KNaCdO2 (C2/m) was studied in DFT-HSE06, where its ρ equals 3.974 g cm⁻³, its mean nearest-neighbour (NN) spacing equals 2.331 Å, its a-axis length equals 12.72 Å, its b equals 3.735 Å, its lattice constant c equals 9.065 Å and its lattice parameter β (conventional cell) equals 126.7 deg.
Within DFT-r2SCAN, HgInSe (P-6m2) is found to have a ρ of 6.642 g cm⁻³, a mean nearest-neighbour (NN) spacing of 2.865 Å, an a-axis length of 4.000 Å and an average of the 4 shortest interatomic distances from the In site of 2.678 Å.